Computed values

rutile tin dioxide (P4$_{2}$/mnm, #136), O-site vacancy (VO), charge-state-specific ground-state geometry | HSE06 (remark: not checked against measurements) | algebraically smallest eigenvalue of P$_{ij}$, the elastic dipole tensor, in the 0 charge state (positive if the crystal expands): -1.8 eV | intermediate principal elastic dipole component, charge 0 (sign convention: positive = expansive): 0.1 eV | P$_{1}$ in the 0 charge state (elastic dipole principal values ordered P$_{1}$ ≥ P$_{2}$ ≥ P$_{3}$, positive for dilatation of the crystal): 4.8 eV
aqueous scission of the indium–oxygen bond in In(OH)F(H$_{2}$O)-OIn(OH)$_{2}$(H$_{2}$O) (a molecular model for In$_{2}$O$_{3}$) by HF in the presence of H$_{3}$O⁺, route starting with metal binding of the new group, in 1 M pre-associated etchant with 3 extra explicit solvent waters | LC-ωPBE-D3(BJ)/SMD//B3LYP-D4 (remark: this method missed its lab check; the metal has fewer neighbors than in many solids, so may react far more easily than its film; the metal may hold too few waters; ωB97M-V's barriers on metals are below measured ones; forms with a further bridge, which can be much lower, were left out) | maximum Gibbs energy rise from the reactants or any minimum to a later transition state at 25 °C: 45.0 kJ mol⁻¹ | common logarithm of the transition-state theory (TST) rate per bond per second with 1 molar pre-associated etchant at 25 °C: 4.9
amorphous Ta$_{2}$O$_{5}$ surface bearing 4.7 OH groups per nm², reaction O-H* + Ru(EtCp)(dmpd) → O-Ru(EtCp)* + Hdmpd (Ru(EtCp)(dmpd) = (2,4-dimethylpentadienyl)(ethylcyclopentadienyl)ruthenium), lateral cell area 1.27 nm², under 10 Pa of gas | transition-state theory on ωB97M-V//r2SCAN+rVV10 (remark: r2SCAN+rVV10 missed its lab check on sticking probabilities; a lower path may exist; one patch of a glass that a learned potential made; the product can fall back, so it assumes a further step that takes 1 s; the saddle may be that of another motion; the slab has a lower form; with estimated vibrations) | log10 of net reaction events per site per second at 150 °C, disregarding competing reactions: -6.6 | log10 of net reaction events per site per second at 250 °C, disregarding competing reactions: -3.7 | log10 of net reaction events per site per second at 350 °C, disregarding competing reactions: -2.2 | log10 of net reaction events per site per second at 450 °C, disregarding competing reactions: -1.3
pristine TiN(100), MoCl5 adsorbed on a full inhibitor layer of pyridine (bound by pyridine → C5H4N* + ½ H2; 4.5 per nm²), less one molecule per cell,, lateral cell area 1.78 nm², under 10 Pa of gas | transition-state theory on rev-vdW-DF2//r2SCAN+rVV10 (remark: not checked against measurements; with estimated vibrations) | log10(θ) at adsorption-desorption equilibrium for the intact molecule, 400 °C, reactions ignored: 0.0
the Σ25 (710)[001] symmetric tilt grain boundary in fcc Ir | r²SCAN | shortest iridium-iridium distance: 2.36 Å
atomic Cl adsorbed on Al-terminated RuAl(100) precovered with 20.5 O per nm², 1.07 nm² cell | rev-vdW-DF2 (remark: this method missed its lab check on clean surfaces; the surface itself rearranges; the layer rearranges into a lower form than its reference; may include a further rebuilding of the surface) | adsorption energy ΔE$_{ads}$ (exothermic negative): -3.52 eV | ΔΔE_ads vs. clean surface (positive = weaker binding): 0.69 eV
dissociation of adsorbed BHCl into adsorbed BCl and H on W(110) | harmonic transition-state theory on optB88-vdW//rev-vdW-DF2 (remark: the same calculation in rev-vdW-DF2 missed its lab check on barriers) | log10 of the forward rate constant in s⁻¹ at 200 °C: 11.0 | log10 of the forward rate constant in s⁻¹ at 300 °C: 11.4 | log10 of the forward rate constant in s⁻¹ at 400 °C: 11.6 | log₁₀(k_−1/s⁻¹), reverse step, per site with θ = 1 for each reacting adsorbate, T = 300 °C: 9.1
SrTiO$_{3}$ (perovskite, 4 f.u. cell, 1 Ge in place of Ti), monodomain P4/m crystal, stress-free lattice, a ≤ b ≤ c in the pseudocubic frame, fixed-strain values at 0 K | LDA (remark: the same calculation in r2SCAN+rVV10 missed its lab check; omits the quantum motion that keeps real SrTiO3 non-polar) | average total (electronic + ionic) dielectric constant: 107 | static dielectric constant along a: 119 | static dielectric constant along b: 119 | c-axis static dielectric constant: 82.4
OH-terminated a-MoO$_{3}$ (4.1 OH/nm²) as a model for molybdenum native oxide, HfCl4 adsorbed on a full inhibitor layer of (dimethylamino)trimethylsilane (bound by SiMe3(NMe2) + H* → SiC3H9* + C2H7N; 2.7 per nm²), lateral cell area 1.46 nm², under 10 Pa of gas | transition-state theory on HSE06-D3(BJ)//r2SCAN+rVV10 (remark: not checked against measurements; one patch of a glass that a learned potential made; with estimated vibrations) | log10(θ) at adsorption-desorption equilibrium for the intact molecule, 250 °C, reactions ignored: -4.6
NbI4 adsorbed on Si-terminated NbSi2(10-12) | detailed balance with unit sticking on RPBE//rev-vdW-DF2 (remark: the same calculation in rev-vdW-DF2 missed its lab check on binding energies; the surface itself rearranges) | desorption rate constant at 200 °C, log10(k/s⁻¹): -2.9 | desorption rate constant at 300 °C, log10(k/s⁻¹): 0.8 | desorption rate constant at 400 °C, log10(k/s⁻¹): 3.4
a-Ga-Zn-O (cation ratio Ga:Zn = 1:5), O atom (bonded to 1 Ga and 2 Zn; 2.64 Å from the defect) at interstitial H (charge -1; as H on metal; nearest metals Zn at 1.6 Å, Zn at 1.8 Å, Zn at 2.6 Å, Ga at 2.9 Å and Zn at 3.2 Å) | r²SCAN (remark: such values missed their lab check; a learned potential made the glass; usually not the lowest form at this charge) | ¹⁷O QCC (C_Q): 4.62 MHz | η (EFG): 0.56
4H-silicon carbide, interstitial H ($\mathrm{H_{i}}$), net spin moment: 0 μB for charge +1, 1 μB for charge 0 | r2SCAN + one-dimensional multiphonon theory with HSE06 coupling (remark: a lower electronic state was found; one charge is never the lowest (negative U); one vibration describes it poorly; from an extrapolated curve; other routes probably dominate; such values missed their lab check badly, and real capture can be far faster) | direct MPE electron capture cross section at 300 K (initial charge +1): 3.6e-16 cm²
reaction SiCl* → Cl* + Si* on Si/Ti-terminated C54-TiSi2(131) (axes a < b < c) | RPBE//rev-vdW-DF2 (remark: not checked against measurements) | ΔE$_{r}$ (each adsorbed species calculated separately): -0.91 eV
AsH$_{3}$ on α-cristobalite SiO$_{2}$(101) with 4.9 single silanols per nm², adsorbed as the whole molecule, 0.61 per square nanometre | rev-vdW-DF2//r2SCAN+rVV10 (remark: the same calculation in r2SCAN+rVV10 missed its lab check) | adsorbate binding energy E$_{b}$ (more negative = stronger binding): -0.26 eV
Si$_{2}$* cracking to 2 atomic Si* on an IrAl(110) slab with an Al/Ir mixed termination | r2SCAN+rVV10//rev-vdW-DF2 (remark: the same calculation in rev-vdW-DF2 missed its lab check; the saddle is mainly another motion than the bond's breaking) | E$_{a}$ from the adsorbed reactant: 0.14 eV
low-density non-crystalline InGaZnO$_{4}$ (mass density 5.24 g/cm³), O atom (neighbours In at 2.06 Å (which has 5 O), In at 2.06 Å (6 O), In at 2.14 Å (5 O), In at 2.64 Å (6 O)), quenched structure 3, no defects | HSE06 ΔSCF on r2SCAN geometries (remark: not checked against measurements; a learned potential made the glass) | core-electron binding energy shift ΔCEBE of O 1s from the O mean in the defect-free film: -0.35 eV
rutile TiO$_{2}$ (112)[1-10] symmetric tilt grain boundary | r²SCAN (remark: may depend on the cell's size) | radius of the largest interstitial hole, to the nearest nucleus: 2.02 Å
Ge (Fd-3m), interstitial Ni at the coherent twin boundary on (111), charge 0, relative to its lowest site in the bulk | r2SCAN (VASP) (remark: not checked against measurements) | E$_{site}$ at d = 0.0 Å from the fault center (next to 6 Ge): -0.166 eV | E$_{site}$ at d = 1.6 Å from the fault center (next to 6 Ge): -0.106 eV | E$_{site}$ at d = 4.9 Å from the fault center (next to 6 Ge): -0.003 eV | E$_{site}$ at d = 6.6 Å from the fault center (next to 6 Ge): 0.002 eV
the reaction CH2C(CH)OH* → CH2C(CH)O* + H* on Rh(111) | rev-vdW-DF2 (remark: not checked against measurements) | ΔE$_{r}$ (each adsorbed species calculated separately): 0.13 eV
amorphous multicomponent oxide with In, Ga and Zn cations in a mole ratio of 2:2:1, O atom (bonded to 2 Ga and 1 Zn at 1.86 to 1.99 Å), quenched structure 4, no defects | r2SCAN with semicore states (remark: such values missed their lab check; a learned potential made the glass) | ¹⁷O QCC (C_Q): 5.50 MHz
c-silicon, Au at a substitutional site (AuSi), at the chemical-potential limit giving the lowest formation energy, Δμ(Au) = -0.02 eV, Δμ(Si) = 0 eV (elemental references) | r2SCAN with HSE06 band edges (remark: not checked against measurements) | formation energy (charge +1, Fermi level at VBM): 1.29 eV | formation energy (charge 0, Fermi level at VBM): 1.71 eV | formation energy (charge -1, Fermi level at VBM): 2.53 eV | formation energy (charge -2, Fermi level at VBM): 4.02 eV | defect formation energy with E$_{F}$ halfway between the VBM and CBM: 1.71 eV
wurtzite-type AlN with calcium substituted on 8.33% and zirconium on 8.33% of the cation sites, (0001) epitaxial film, -3% biaxial strain, alloy modeled by one Al$_{40}$Ca$_{4}$Zr$_{4}$N$_{48}$ SQS | LDA (remark: the same calculation in r2SCAN+rVV10 missed its lab check) | ion-clamped dielectric constant perpendicular to c: 5.04 | extraordinary component of the high-frequency dielectric tensor, E ∥ c: 5.31
cubic yttrium oxide (Ia-3, #206), Er-on-Y substitution (ErY), Wyckoff 24d, CN = 6 (O), d$_{avg}$ = 2.28 Å, μ$_{i}$ = μ$_{i}$(elemental phase) | rev-vdW-DF2 with HSE06 band edges (remark: the guest's 4f shell is frozen; not checked against measurements) | defect formation energy with E$_{F}$ halfway between the VBM and CBM: 0.19 eV | thermodynamically stable charge state at E$_{F}$ = E$_{VBM}$ + E$_{g}$/2: 0.00 e
single Co adatom on θ-TaN(0001), with a full layer of NH in the places of the next N, unreacted on the surface | RPBE (remark: the same calculation in r2SCAN+rVV10 missed its lab check; an idealized termination) | adatom binding energy E$_{b}$, free-atom reference (positive = bound): 2.00 eV
wurtzite gallium nitride (P6$_{3}$mc, #186), vacancy–As complex (VN–AsN), charge 0, spin 1/2, about Cs symmetry, nucleus: N with 4 Ga at 1.92 to 1.97 Å, 4.7 Å from the atom with the most spin | HSE06 | principal component of A(¹⁴N) with the smallest absolute value: 26.0 MHz | intermediate-magnitude principal value of the ¹⁴N hyperfine tensor: 26.1 MHz | principal ¹⁴N hyperfine coupling constant of largest magnitude: 37.5 MHz | core polarisation term of the ¹⁴N isotropic HFCC: -3.44 MHz
perovskite CaHfO3, (001) film at -1% biaxial strain, space group P21/m, pseudocubic axes a ≤ b | PBEsol on r2SCAN+rVV10 geometries (remark: not checked against measurements) | average a-axis dynamical effective charge of oxygen: -2.70 e | mean Born charge of oxygen in the b direction: -2.64 e | mean Born effective charge Z*$_{cc}$ of O: -2.69 e
amorphous multicomponent oxide with In, Ga and Zn cations in a mole ratio of 1:2:1, O atom (bonded to 2 In and 1 Ga; 2.57 Å from the defect) at an O vacancy holding two H (charge 0; as two H on metals; the missing O was bonded to 1 In, 2 Ga and 1 Zn; nearest metals Ga at 1.8 Å, Ga at 2.1 Å, In at 2.1 Å, Zn at 2.6 Å and Zn at 3.6 Å) | r²SCAN (remark: not checked against measurements; a learned potential made the glass; with the core hole its sign may differ) | initial-state O 1s core-level binding energy shift relative to the O average in the defect-free film: -0.38 eV | defect-induced initial-state shift in the O 1s binding energy of the same atom: 0.21 eV
F at the Σ3 (110) twist grain boundary in bcc Mo, one solute atom per 0.84 nm² | PBEsol (remark: the same calculation in r2SCAN missed its lab check) | energy change on moving the solute from a substitutional site in bulk Mo to the most stable segregation site: -0.68 eV
isolated neutral Ag–In diatomic system, best candidate found for the electronic ground state | scalar-relativistic r2SCAN | energy of the next electron configuration found above the lowest at 1.3 Å separation: 0.14 eV | energy of the next electron configuration found above the lowest at 1.4 Å separation: 0.43 eV | energy of the next electron configuration found above the lowest at 1.5 Å separation: 0.25 eV | energy of the next electron configuration found above the lowest at 1.6 Å separation: 0.08 eV | energy of the next electron configuration found above the lowest at 1.8 Å separation: 0.51 eV | energy of the next electron configuration found above the lowest at 2 Å separation: 0.79 eV
gas-phase dissociative electron attachment e⁻ + MoO2(OEt) → MoO2 + OEt⁻ | CCSD(T)//ωB97X-D3(BJ) (remark: not checked against measurements; some of this molecule's thresholds have a large triples correction) | thermodynamic threshold energy at 0 K: 2.94 eV
aluminum nitride (AlN) (P6$_{3}$mc, #186), ordered substitutional alloy with Ca occupying 1/8 of the Al sites, wurtzite structure, neutral Al7CaN8 cell of symmetry Cm, in shear on (10-10) along [-12-10], other stresses relaxed | RPBE (remark: the structure may change to another form before the highest stress; the cell distorts with no load, and only one orientation of that was followed) | true stress in shear at 16.2% strain: 10.1 GPa | true stress in shear at 16.6% strain: 10.2 GPa | true stress in shear at 17.5% strain: 10.5 GPa | true stress in shear at 21% strain: 11.3 GPa | true stress in shear at 24.5% strain: 11.0 GPa
surface-hydroxylated (0001) α-Al$_{2}$O$_{3}$ (areal density of bridging OH = 15.3 nm⁻²), I atom (in HfI3; bonded to Hf; accepting 2 H bonds from O; one of 3 alike) of the adsorbed product of the step O-H* + HfI4 → O-HfI3* + HI, θ = 0.73 nm⁻² | r2SCAN on r2SCAN+rVV10 geometries (remark: the product may have lower forms) | atoms-in-molecules (AIM) charge on I in the ground state: -0.65 e | Bader charge of I with the core hole (hole charge included): 0.07 e | adsorbate Bader electron gain in the core-hole state (overstates charge transfer): 0.19 | max–min spread in initial-state I 3d5/2 chemical shifts among like atoms: 0.16 eV